Within rVV10, Hf3S4Te2 in C2/m, monoclinic ((100)-plane biaxial strain: +1%) is found to have a lowest q = 0 optical phonon frequency ν_opt (minus sign if imaginary) of 46.23 cm^-1.
Pb5S3Se2 in R-3m (-3% uniaxial strain along [0001]) was studied in SevenNet-l3i5 (machine-learned potential), where its lowest q = 0 optical phonon frequency ν_opt (minus sign if imaginary) equals 17.73 cm^-1.